Simulation summary

rev-vdW-DF2 predicts that WMo₃Se₃Te₅ in P3m1, no. 156 (+3% biaxial strain in the (0001) plane, other dimensions held) has a mean in-plane stress (negative in compression) of 4.634 GPa.
r2SCAN predicts that InGa₃N₃Sb in Cm, no. 8 (+2.4% biaxial strain in the (001) plane) has a mean in-plane stress (negative in compression) of 1.911 GPa.
PBEsol predicts that LaCoGe in P4/nmm, no. 129 (-0.75% biaxial strain in the (001) plane) has a mean in-plane stress (negative in compression) of -1.075 GPa.
r2SCAN gives In₂AlN₂As in P3m1, no. 156 (+2% biaxial strain in the (0001) plane) a mean in-plane stress (negative in compression) of 3.582 GPa.